Calculated properties

When a neutral O vacancy (VO) (site 2 of 2) in BaSr2Ti3O9 (P-3m1, trigonal) (30-atom cell) is calculated with r²SCAN (remark: doubtful: the moment doesn't fit the electron count, so bands are partly filled on this k-mesh), the net magnetic moment of the simulation cell (spin only) is 1.405 Bohr magnetons and the maximum local spin moment is 0.092 Bohr magnetons. We ran GGA-PBEsol on RbAuS(100) surface (Cmcm, orthorhombic) (16.5 Å film) and found that its surface formation energy is 0.19 J/m^2. We ran TPSS on A15 Nb3Al (Pm-3n) and found that its V/N is 17.3 Å3/atom. When B2 ruthenium monoaluminide(110) surface (12.7 Å film) is calculated with GGA-PBEsol, the work function φ is 4.80 eV. We ran HSE on a (0001)-oriented surface of tin(IV) oxide (SnO2) (P3221, trigonal) (8.3 Å film) and found that its calculated band gap Eg is 3.41 eV. In experiments on bulk SnO2 (tetragonal, P42/mnm), the band gap is 3.6 eV. When Al2PAs (R3m, rhombohedral) is calculated with WC, the harmonic mean of the directional hole effective masses is 0.274 mₑ. We ran r2SCAN+rVV10 on a 2D sheet of InGaS2 (R3m, rhombohedral) (3 layers) (remark: doubtful) and found that its ionization potential is 6.60 eV. When Si substituting for As (SiAs) (site 3 of 3) in Ga3PAs2 (Pmm2, orthorhombic) (1 in 8) is calculated with r²SCAN, the calculated HOMO-LUMO energy gap ΔEHL is 0.000 eV. We ran PBE+D3(BJ) on a 2D sheet of tantalum(IV) telluride (TaTe2) (R-3m, rhombohedral) (1 layer) and found that its ⟨dNN⟩ is 2.794 Å, its thickness between the outermost atoms is 3.703 Å and its cell parameter a is 3.625 Å. When a 2D sheet of Ga2TeSe (P63mc, hexagonal) (2 layers) is calculated with r2SCAN+D3(BJ) (remark: doubtful), the ionization potential is 5.73 eV. When MoSi2-type FeAl2(100) surface (I4/mmm, tetragonal) (4.5 Å film) is calculated with MEAM (force field), the surface formation energy is 1.54 J/m^2. We ran vdW-DF-cx on lonsdaleite germanium(0001) surface (13.2 Å film, hydrogen-capped) and found that its conduction band minimum below the vacuum level is 4.19 eV. When Mg2ZnO3 (Immm, orthorhombic) is calculated with GGA-PBEsol, the cell parameter a is 2.997 Å, the unit-cell parameter b is 4.229 Å, the c is 8.970 Å, the theoretical density is 4.733 g/cm³, the ⟨dNN⟩ is 2.103 Å and the Zn–neighbour distance averaged over the 6 closest atoms is 2.133 Å. When Ni2GeSi(100) surface (P21, monoclinic) (9.2 Å film) is calculated with DFT-LDA, the work function φ is 4.66 eV. When HfPdNi2Ge2 (P4mm) is calculated with GGA-PBEsol, the cell parameter a is 3.724 Å, the c is 6.217 Å, the theoretical density is 10.54 g/cm³, the ⟨dNN⟩ is 2.448 Å and the Hf–neighbour distance averaged over the 9 closest atoms is 2.744 Å. We ran RPBE on HfRh3(111) surface (Pm-3m, cubic) (4.5 Å film) and found that its electronic density of states near the Fermi level (within about 0.2 eV) is 1.204 states/eV per atom. We ran GGA-PBE on Cd substituting for Ga (CdGa) in InGaPSb (R3m, rhombohedral) (1 in 7) and found that its cell parameter a is 4.265 Å, its c is 21.67 Å, its mean dopant–neighbour distance over the 4 closest atoms is 2.719 Å and its ΔV_atom/V_atom is 0.121 %. We ran HSE on HfSiTe4(110) surface (Cmc21, orthorhombic) (7.6 Å film) and found that its calculated lowest direct band-gap energy E_dir is 0.897 eV. We ran r2SCAN+rVV10 on Zr2N(001) surface (P42/mnm, tetragonal) (8.2 Å film) and found that its electronic density of states near the Fermi level (within about 0.2 eV) is 0.772 states/eV per atom. When the (010) surface of LiZrNbCu (Pmm2) (6.5 Å film) is calculated with GGA-PBE, the work function φ is 3.91 eV. When the (11-20) surface of CdZnTe2 (P3m1) (6.8 Å film) is calculated with PBE+D3(BJ), the ionization potential is 5.48 eV. When α-elemental tantalum(111) surface (5.7 Å film) is calculated with GGA-PBEsol, the electronic density of states near the Fermi level (within about 0.2 eV) is 1.117 states/eV per atom. We ran WC on InGaBi2(001) surface (P-4m2, tetragonal) (14.4 Å film) (remark: doubtful) and found that its electronic density of states near the Fermi level (within about 0.2 eV) is 0.284 states/eV per atom. When IrCoNiSi6(100) surface (Imm2, orthorhombic) (5.7 Å film) is calculated with GGA-PBE, the calculated band gap Eg is 0.00 eV. When a neutral Si-on-Ge antisite defect (SiGe) (site 1 of 3) in Ge3Si3N8 (Cc, monoclinic) (28-atom cell) is calculated with HSE06@PBE, the calculated maximum bandgap in the neighbourhood of the Fermi energy is 4.691 eV and the calculated HOMO-LUMO energy gap ΔEHL is 4.691 eV. We ran r²SCAN on a 2D sheet of GeGaSbTe4 (R3m, rhombohedral) (2 layers) (remark: doubtful) and found that its electronic density of states near the Fermi level (within about 0.2 eV) is 0.607 states/eV per atom. When the (11-20) surface of ScVC2 (R-3m) (4.6 Å film) is calculated with GGA-PBE, the surface formation energy is 2.73 J/m^2. When Ga2AlSb3(100) surface (Imm2, orthorhombic) (6.5 Å film) is calculated with HSE, the conduction band minimum below the vacuum level is 4.70 eV. When Ag substituting for Ca in CaCdF4 (Pmmn) (1 in 4) is calculated with GGA-PBE, the net magnetic moment of the simulation cell (spin only) is 1 Bohr magnetons and the maximum local spin moment is 0.567 Bohr magnetons. When neutral F in an interstitial position (F_{i}) in rutile titanium(IV) oxide (P42/mnm, tetragonal) (24-atom cell, O-rich) is calculated with SevenNet-l3i5 (machine-learned potential), the defect formation energy is 0.68 eV. When a neutral Na vacancy (next to 4 Ag, 1 Se and 4 Te) in Na4Ag4SeSTe2 (I4mm) (24-atom cell, from the pure elements) is calculated with LAK (remark: doubtful: it includes the strain energy of another functional's geometry), the defect formation energy is 2.02 eV. We ran PET-MAD-S 1.6+D3(BJ) (machine-learned potential) on a neutral Zn vacancy (VZn) (next to 4 S) in BeZn2S2Te (Imm2, orthorhombic) (30-atom cell, from the pure elements) and found that its defect formation energy is 2.80 eV.